| crystal | symmetry | system | method | remark | result |
|---|---|---|---|---|---|
| BaTe6 | P2_1/m | - | r²SCAN+rVV10 | elastically unstable | density 5.89 g/cm³ |
| TiNb2Sn | P4/mmm | 119Sn nuclear gamma resonance (NGR) spectrum | r2SCAN | - | isomer shift against CaSnO3 or SnO2 (Sn) 1.44 mm/s; quadrupole splitting (Sn) 0.03 mm/s; field gradient Vzz (Sn) -0.35 ×10²¹ V/m²; field gradient's asymmetry (Sn) 0.00 |